formula  case  method  remark  result
amorphous In-Ga-Zn-O (In:Ga:Zn = 1:3:2)  O atom (bonded to 3 Zn; to 1 Ga and 3 Zn without the defect; 2.33 Å from the defect) at an O vacancy (charge +2; the missing O was bonded to 1 Ga and 2 Zn; nearest metals Zn at 2.4 Å, Zn at 2.6 Å, Ga at 2.8 Å, Ga at 3.4 Å and Ga at 3.4 Å)  DFT (r2SCAN)  such values missed their lab check; a learned potential made the glass  ¹⁷O quadrupolar coupling constant C_Q 5.37 MHz; quadrupolar asymmetry parameter ηQ 0.28
amorphous In₂O₃ (a-In₂O₃)  O atom (bonded to 4 In at 2.12 to 2.20 Å), defect-free, melt-quenched sample 4  HSE06 on r2SCAN geometries  such values missed their lab check; a learned potential made the glass; the sign means little, as η is near 1  ¹⁷O quadrupolar coupling constant C_Q -1.81 MHz
amorphous In-Ga-Zn-O (In:Ga:Zn = 3:1:1)  O atom (neighbours Ga at 1.82 Å (which has 4 O), Zn at 1.94 Å (4 O), In at 2.13 Å (5 O); 2.5 Å from the defect) at interstitial H (charge -1; as H on metal; nearest metals Zn at 1.7 Å, In at 1.9 Å, Zn at 2.5 Å, Ga at 3.0 Å and In at 3.1 Å)  LAK on r2SCAN geometries  such values missed their lab check; a learned potential made the glass; usually not the lowest form at this charge  ¹⁷O quadrupolar coupling constant C_Q 4.68 MHz; quadrupolar asymmetry parameter ηQ 0.15
amorphous In-Ga oxide (In:Ga = 1:1)  O atom (bonded to 4 In; 3.53 Å from the defect) at interstitial H (charge -1; as H on metal; nearest metals Ga at 1.5 Å, In at 1.9 Å, In at 3.1 Å, Ga at 3.2 Å and Ga at 3.2 Å)  LAK on r2SCAN geometries  such values missed their lab check; a learned potential made the glass; usually not the lowest form at this charge; the sign means little, as η is near 1  ¹⁷O quadrupolar coupling constant C_Q 2.41 MHz